SrSn2NiF8 (P2/m); SOGGA; CBM effective mass 1.19 mₑ